DFT results

polar Pca2₁ phase of Hf₀.₅Zr₀.₅O₂ with 12.5 cat.% Sc and compensating vacancies on 3.12% of O sites, stress-free, one quasi-random Hf14Zr14Sc4O62 cell, uniform polarization reversal with oxygen crossing the cation planes, through Pbcm by r²SCAN+rVV10 => VTS per cation 32.98 Å^3, theoretical electronic band gap (at the transition state) 3.52 eV
CoSi2 [Fm-3m], Al on Si's site by RPBE on r²SCAN geometries (remark: not checked against measurements) => Al impurity formation energy, referenced to bulk Al and bulk Si 0.13 eV
otherwise H-covered Ge(110), reaction Si3H8(g) → SiH(SiH3)2* + H* (dissociative adsorption) at two bonded surface atoms (bare Ge and bare Ge), 1.36 nm² cell by r²SCAN+rVV10 => ΔZPE‡ (transition state minus adsorbed state) -0.03 eV, ZPE correction to the transition state energy, referenced to the separated reactants -0.01 eV, zero-point energy correction to the adsorption energy before reaction 0.02 eV, zero-point correction to ΔE_rxn, from the separated reactants to the product 0.05 eV
InGaZnO4 [P2/m], interstitial O, Ga and Zn ordered in rows, charge -1, spin 1/2, about Cs symmetry, nucleus: In with 7 O at 2.17 to 2.36 Å, 3.94 Å from the atom with the most spin by r²SCAN on HSE06 geometries (remark: this charge is never the stable one; the state is in doubt; the isotropic part lacks core polarization) => ¹¹⁵In isotropic hyperfine constant -80.5 MHz, ¹¹⁵In dipolar hyperfine coupling T (A∥ = A_iso + 2T) 2.08 MHz
single V adatom on freestanding monolayer graphene with a divacancy edged by 4 alternating N and O dopants by rev-vdW-DF2 on r²SCAN+rVV10 geometries (remark: not checked against measurements; leaving the opening costs more) => penetration barrier through the sheet from the landing site 0.11 eV
pair of neutral Zn and Ru atoms in vacuum, lowest electronic state found, head-on collision, by centre-of-mass energy by scalar-relativistic Hartree-Fock (remark: not checked against measurements) => minimum internuclear distance at a collision energy of 1000 eV 0.611 Å, minimum internuclear distance at a collision energy of 3000 eV 0.4387 Å
ZrCl₄ adsorbate on a hydroxylated In₂O₃(111) surface (bixbyite structure) with a bridging OH coverage of 3.4 per nm², coverage 0.56 per nm², intact by ωB97M-V//r²SCAN+rVV10 (remark: not checked against measurements; at best metastable, as a reacted form is lower in r2SCAN+rVV10; a bond of the surface opens) => Ead (negative values indicate attraction to the surface) -3.23 eV
combined attack by HF(aq) and H₃O⁺(aq) on the SiON model cluster Si(OSiH₃)(NH₂)₂-NHSiH₃ with rupture of the Si–N bond, 3 further explicit waters, etchant at 1 mol/L, its parts already together, associative path by PBE0-D3(BJ)/SMD//B3LYP-D4 (remark: this method missed its lab check) => ΔG for forming the fourth intermediate, an adduct, from the isolated reactants at 25 °C -73.0 kJ mol⁻¹, free energy ΔG of the fifth activated complex (2 hydrogen transfers) relative to the separate reactants at 25 °C -73.4 kJ mol⁻¹, ΔG(INT5, adduct) at 25 °C relative to separated reactants -123.4 kJ mol⁻¹, Gibbs energy ΔG of transition state 6 (silicon–nitrogen bond cleavage) at 25 °C referenced to the reactants at infinite separation -97.5 kJ mol⁻¹, Gibbs energy ΔG of the post-reactive complex relative to the reactants at infinite separation (25 °C) -125.2 kJ mol⁻¹
tetragonal Sr₂Cu₆P₅ [I4/mmm], r2SCAN structure by r²SCAN + SOC => ⟨vF⟩ 5.75 ×10⁵ m/s
GaN (wurtzite), Sc content 8.33% of cation sites, stress-free, one quasi-random Ga44Sc4N48 cell, single domain by r²SCAN+rVV10 (remark: not checked against measurements) => piezoelectric coefficient e33 0.99 C m⁻², piezoelectric coefficient e31 -0.47 C m⁻², piezoelectric coefficient e15 -0.30 C m⁻², piezoelectric stress constant e31,f of a clamped thin film -0.78 C m⁻²
Si–Ge bond cleavage in Si(GeH₃)₂F-GeH₃ (a cluster model of SiGe) by OH⁻ in aqueous solution, 3 further explicit waters, etchant at 1 mol/L, associative path by LC-ωPBE-D3(BJ)/SMD//B3LYP-D4 (remark: this method missed its lab check; no saddle was found, so a constrained structure stands in for it) => Gibbs free energy change ΔG on going from the separated reactants to the second TS (Si–Ge scission) at 25 °C 15.6 kJ mol⁻¹
gaseous ScCp⁺, doublet, cation of: (cyclopentadienyl)scandium by ωB97X-D3(BJ) => ZPE 2.281 eV